Calculated properties

PBEsol+SOC run on GdCd3 (10-10) in P63/mmc, 11.4 Å film finished: surface energy = 1.00 J/m²